orthorhombic NbRuIrCu (Pmmm) | mBEEF | enthalpy of formation -0.3 eV atom⁻¹
rhombohedral Cs$_3$Rb$_2$CuSb$_2$ (R$\bar{3}$m) | rev-vdW-DF2 | enthalpy of formation -0.4 eV atom⁻¹
Cs2Ag2SeTe (P-6m2) | MACE-MPA-0 (machine-learned potential) | enthalpy of formation -0.7 eV atom⁻¹
orthorhombic InGa$_4$As$_2$Sb$_3$ (Imm2) | PBEsol+D3(BJ) (remark: doubtful: it includes the strain energy of another functional's geometry) | enthalpy of formation -0.1 eV atom⁻¹